First-principles data

TiSn2S3Se3 in R3, nanosheet, number of layers: 1 | SevenNet-0+D3(BJ) (machine-learned potential) | cleavage energy: 0.4 J/m2
Pt4Se5Te3 in P3m1 | LDA | density of states N(E) averaged over approximately EF ± 0.4 eV: 0.339 states/eV per atom
ilmenite-type LiAsO3 in R-3, Sn substituting for As, 1/8 substitution | GGA-PBEsol (remark: doubtful: it includes the strain energy of another functional's geometry) | substitution energy: 1.1 eV
HfSiO4(010) surface in Cmmm, 13.0-Å-thick slab | LDA | ionization energy: 7.5 eV